First-principles data

CNTi<sub>2</sub> (I4<sub>1</sub>/amd), diffusion of interstitial Fe, an ordered alloy / optB86b-vdW on r2SCAN geometries / magnetic moment of Fe in the lowest-energy state: 0 Bohr magnetons
W (Pm-3n), vacancy-mediated Fe diffusion, on W's site, paired with a vacancy of W / PBEsol on r2SCAN geometries / μ(Fe) at the transition state: 1.23 Bohr magnetons
Hf (P6<sub>3</sub>/mmc), substitutional Fe (FeHf) / r²SCAN / magnetic moment on the Fe atom: 3.14 Bohr magnetons / relaxation volume ΔV<sub>rel</sub>: -9.0 Å³ / closest Fe-Hf contact: 3.07 Å
RhSi (Pnma), Rh-site Fe (FeRh) / optB86b-vdW on r2SCAN geometries / magnetic moment on the Fe atom: 1.25 Bohr magnetons